formula & symmetry & system & method & result \\
\hline
ZnSnSb2 & I-42d & substitutional aluminum impurity at the tin site, 1/8 substitution & DFT-r2SCAN & cell parameter a 6.273 Å; length of lattice vector c 12.65 Å; ⟨d⟩ from the doped site to its 4 NNs 2.686 Å; change in average atomic volume -1.452 % \\
wurtzite ZnS & P63mc & W substituting for Zn, 1 in 18 & DFT-HSE06 & cell parameter a 3.840 Å; length of lattice vector c 6.287 Å; ⟨d⟩ from the doped site to its 4 NNs 2.354 Å; change in average atomic volume 0.457 % \\
Nb3Ni & Pm-3n & Fe substituting for Ni, 1 in 8 & DFT-r2SCAN & cell parameter a 5.068 Å; ⟨d⟩ from the doped site to its 12 NNs 2.819 Å; change in average atomic volume -0.075 % \\
stannite-type Cu2HgSnSe4 & - & substitutional ruthenium impurity at the tin site, 1/5 substitution & DFT-r2SCAN & cell parameter a 5.841 Å; length of lattice vector c 11.36 Å; ⟨d⟩ from the doped site to its 4 NNs 2.373 Å; change in average atomic volume -1.922 % \\
Pd7ZnAs2Te2 & I4/mmm & - & DFT-r2SCAN & cell parameter a 3.932 Å; length of lattice vector c 29.18 Å \\
Rh3Sn4 & R-3m & Cu substituting for Rh (next to 2 Rh and 6 Sn), 1 in 12 & DFT-r2SCAN & cell parameter a 4.123 Å; length of lattice vector c 28.65 Å; ⟨d⟩ from the doped site to its 8 NNs 2.734 Å; change in average atomic volume -0.012 % \\
InGa3PAs3 & P1 & - & DFT-r2SCAN & cell parameter a 4.038 Å; lattice parameter b 7.013 Å; length of lattice vector c 7.022 Å \\
Cr3Si-type V3Pt & - & substitutional cadmium impurity at the platinum site, 1/8 substitution & DFT-r2SCAN & cell parameter a 4.798 Å; ⟨d⟩ from the doped site to its 12 NNs 2.732 Å; change in average atomic volume 0.929 % \\
NiCu2Al & P4/mmm & substitutional zinc impurity at the aluminum site, dopant: Zn, 12.5% & DFT-r2SCAN & cell parameter a 3.536 Å; length of lattice vector c 3.712 Å; ⟨d⟩ from the doped site to its 12 NNs 2.547 Å; change in average atomic volume -0.153 % \\
Ca3CoRhO6 & R-3c & substitutional indium impurity at the rhodium site, 1/4 substitution & DFT-r2SCAN & cell parameter a 9.197 Å; length of lattice vector c 10.79 Å; ⟨d⟩ from the doped site to its 6 NNs 2.112 Å; change in average atomic volume 2.029 % \\
ordered Cd0.5Zn0.5Te & C2 & substitutional antimony impurity at the tellurium site (next to 2 Cd and 2 Zn), dopant: Sb, 16.7% & DFT-r2SCAN & cell parameter a 6.252 Å; lattice parameter b 19.39 Å; length of lattice vector c 6.249 Å; ⟨d⟩ from the doped site to its 4 NNs 2.695 Å; change in average atomic volume -0.677 % \\
Li2CoSnS4 & Pc & Sb substituting for Co, 1 in 4 & DFT-HSE06 & cell parameter a 6.535 Å; lattice parameter b 6.867 Å; length of lattice vector c 10.34 Å; ⟨d⟩ from the doped site to its 4 NNs 2.597 Å; change in average atomic volume 3.125 % \\
HgSe & P4_2/mnm & substitutional indium impurity at the mercury site, 1/16 substitution & DFT-r2SCAN & cell parameter a 7.558 Å; length of lattice vector c 4.401 Å; ⟨d⟩ from the doped site to its 4 NNs 2.636 Å; change in average atomic volume 0.865 % \\
La2Pd2SiAs & P-6m2 & - & DFT-r2SCAN & cell parameter a 4.325 Å; length of lattice vector c 8.356 Å; mass density 7.282 g/cm3; ⟨dNN⟩ 2.750 Å; shortest interatomic distance d_min 2.497 Å \\
Cd2Hg2S3Se & Pm & P substituting for Se, 1 in 4 & DFT-r2SCAN & cell parameter a 5.970 Å; lattice parameter b 4.192 Å; length of lattice vector c 8.396 Å; ⟨d⟩ from the doped site to its 4 NNs 2.462 Å; change in average atomic volume -0.974 % \\
FePt2Ni & P4/mmm & Mn substituting for Ni, 1 in 8 & DFT-PBEsol & cell parameter a 3.816 Å; length of lattice vector c 3.642 Å; ⟨d⟩ from the doped site to its 12 NNs 2.675 Å; change in average atomic volume 0.493 % \\
Zr4SnSe5Te5 & P3m1 & substitutional arsenic impurity at the tellurium site (site 5 of 5), 1/15 substitution & r2SCAN+D3(BJ) & cell parameter a 3.884 Å; length of lattice vector c 32.31 Å; ⟨d⟩ from the doped site to its 3 NNs 2.672 Å; change in average atomic volume -1.046 % \\
Sc4In3N7 & Immm & Ge substituting for In (site 2 of 2), 1 in 6 & DFT-r2SCAN & cell parameter a 3.224 Å; lattice parameter b 4.551 Å; length of lattice vector c 22.45 Å; ⟨d⟩ from the doped site to its 6 NNs 2.219 Å; change in average atomic volume -1.264 % \\
LaTi2Zn9 & C2/m & - & DFT-r2SCAN & cell parameter a 8.999 Å; lattice parameter b 5.196 Å; length of lattice vector c 8.850 Å \\
Heusler Co2MnGa & Fm-3m & Ti substituting for Co, 1 in 16 & DFT-r2SCAN & cell parameter a 5.725 Å; ⟨d⟩ from the doped site to its 8 NNs 2.579 Å; change in average atomic volume 2.522 % \\
HfGe2SiO8 & C2/m & - & DFT-HSE06 & cell parameter a 8.772 Å; lattice parameter b 5.884 Å; length of lattice vector c 4.476 Å \\
MgHf2Ga9 & P4/mmm & substitutional zirconium impurity at the hafnium site, 1/8 substitution & DFT-r2SCAN & cell parameter a 4.061 Å; length of lattice vector c 12.43 Å; ⟨d⟩ from the doped site to its 12 NNs 2.904 Å; change in average atomic volume 0.155 % \\
CoAsO4 & Pnc2 & Ir substituting for Co, 1 in 4 & DFT-r2SCAN & cell parameter a 4.803 Å; lattice parameter b 4.272 Å; length of lattice vector c 5.316 Å; ⟨d⟩ from the doped site to its 6 NNs 1.990 Å; change in average atomic volume 3.508 % \\
Cd2SnS2Se & P3m1 & substitutional chlorine impurity at the selenium site, 1/4 substitution & DFT-r2SCAN & cell parameter a 3.993 Å; length of lattice vector c 9.878 Å; ⟨d⟩ from the doped site to its 6 NNs 2.977 Å; change in average atomic volume 0.603 % \\
Sc4Zn & I4/mmm & - & DFT-r2SCAN & cell parameter a 3.275 Å; length of lattice vector c 21.08 Å \\
BaSr7Ti8O24 & Pm-3m & substitutional yttrium impurity at the strontium site (site 3 of 3), 1/7 substitution & DFT-r2SCAN & cell parameter a 7.834 Å; change in average atomic volume -0.538 % \\
KCdCl3 & C2 & - & DFT-PBEsol & cell parameter a 22.86 Å; lattice parameter b 10.04 Å; length of lattice vector c 7.236 Å \\
AgIn5Te8 & P-42m & substitutional antimony impurity at the tellurium site (next to 1 Ag and 2 In), 1/16 substitution & DFT-r2SCAN & cell parameter a 6.247 Å; length of lattice vector c 12.85 Å; ⟨d⟩ from the doped site to its 3 NNs 2.783 Å; change in average atomic volume -0.521 % \\
BaTiO3 & C222_1 & substitutional cesium impurity at the barium site (site 1 of 2), 1/6 substitution & DFT-r2SCAN & cell parameter a 5.800 Å; lattice parameter b 9.989 Å; length of lattice vector c 14.05 Å; ⟨d⟩ from the doped site to its 12 NNs 2.936 Å; change in average atomic volume 1.842 % \\
KAu2PSe4 & I222 & substitutional antimony impurity at the phosphorus site, 1/4 substitution & DFT-r2SCAN & cell parameter a 6.504 Å; lattice parameter b 8.360 Å; length of lattice vector c 8.607 Å; ⟨d⟩ from the doped site to its 4 NNs 2.528 Å; change in average atomic volume 2.552 % \\
NaAgC2 & P4/mmm & - & DFT-HSE06 & cell parameter a 3.786 Å; length of lattice vector c 5.328 Å; mass density 3.367 g/cm3; ⟨dNN⟩ 1.817 Å; shortest interatomic distance d_min 1.237 Å \\
ordered In0.25Al0.75As & P-4m2 & substitutional germanium impurity at the arsenic site (site 1 of 5), dopant: Ge, 12.5% & DFT-r2SCAN & cell parameter a 4.056 Å; length of lattice vector c 23.54 Å; ⟨d⟩ from the doped site to its 4 NNs 2.650 Å; change in average atomic volume 0.102 % \\